- YIrCuIn (#216), (110) face: r2SCAN surface energy 1.07 J/m²
- MgUHf<sub>22</sub>O<sub>24</sub>N<sub>16</sub> (#1), (10-1) face: r2SCAN surface energy 1.34 J/m²
- AsS3 (I213), (110) surface: r2SCAN+rVV10 surface energy 0.37 J/m²
- Ta<sub>2</sub>CdC (#164), (0001) face: r2SCAN surface energy 0.73 J/m²
- Be<sub>6</sub>TeS<sub>5</sub> (#156), (10-10) face: r2SCAN surface energy 0.42 J/m²
- (CO2)2(SO3) (P21), (100) surface: r2SCAN+rVV10 surface energy 0.14 J/m²
- TaW<sub>2</sub>Ge (#129), (001) face: PBEsol surface energy 1.06 J/m²
- Rb2CuVTe4 (Fddd), (012) surface: r2SCAN+rVV10 surface energy 0.26 J/m²
- TeSe<sub>5</sub> (#5), (111) face: r2SCAN+rVV10 surface energy 0.26 J/m²
- MgCdIn<sub>2</sub>I<sub>6</sub> (#11), (103) face: r2SCAN+rVV10 surface energy 0.21 J/m²
- pyrite-type iridium diselenide, (110) face: r2SCAN surface energy 0.48 J/m²
- ScAg3Hg2 (P21/m), (101) surface: r2SCAN surface energy 0.91 J/m²
- ErY<sub>2</sub>CuO<sub>6</sub> (#2), (1-10) face: r2SCAN surface energy 0.97 J/m²
- Ta7WSi16 (I4/mmm), (211) surface: r2SCAN surface energy 2.37 J/m²
- Zr14Nb3C16O2 (P-3m1), (0001) surface: r2SCAN surface energy 0.20 J/m²
- Cu2NiAl (P4/mmm), (221) surface, no spin: r2SCAN surface energy 1.87 J/m²
- BaY<sub>2</sub>Te<sub>4</sub> (#122), (211) face: r2SCAN+rVV10 surface energy 0.58 J/m²
- La<sub>2</sub>(O<sub>2</sub>)<sub>3</sub> (#167), (11-26) face: r2SCAN (remark: perhaps lowered by a distortion) surface energy 0.77 J/m²
- W<sub>3</sub>Te<sub>2</sub>Se<sub>4</sub> (#8), (010) face: r2SCAN+rVV10 surface energy 1.23 J/m²
- Ti<sub>6</sub>CN<sub>5</sub> (#12), (10-1) face: r2SCAN surface energy 1.58 J/m²
- chalcopyrite copper gallium sulfide, (110) face: r2SCAN+rVV10 surface energy 0.70 J/m²
- SmRu<sub>2</sub>Si<sub>2</sub> (#62), (113) face: r2SCAN surface energy 1.78 J/m²
- Ba<sub>4</sub>CuZn<sub>3</sub>Si<sub>19</sub> (#161), (12-32) face: r2SCAN surface energy 0.91 J/m²
- CaNb<sub>2</sub>Ga<sub>4</sub> (#139), (101) face: r2SCAN surface energy 1.40 J/m²
- Cs3As (P63cm), (0001) surface: r2SCAN+rVV10 surface energy 0.20 J/m²
- KBaScMoO6 (P42/mmc), (210) surface: r2SCAN surface energy 1.09 J/m²
- MoSb2S (P-1), (101) surface: r2SCAN surface energy 0.42 J/m²
- Zr<sub>2</sub>IrAl<sub>3</sub> (#166), (02-21) face: r2SCAN surface energy 1.88 J/m²
- Zr<sub>2</sub>ON<sub>2</sub> (#70), (101) face: r2SCAN surface energy 1.17 J/m²
- TmRu (#221), (221) face: r2SCAN surface energy 1.94 J/m²
- GeSi (#62), (210) face: r2SCAN+rVV10 surface energy 1.51 J/m²
- VMo (#221), (210) face: PBEsol surface energy 3.31 J/m²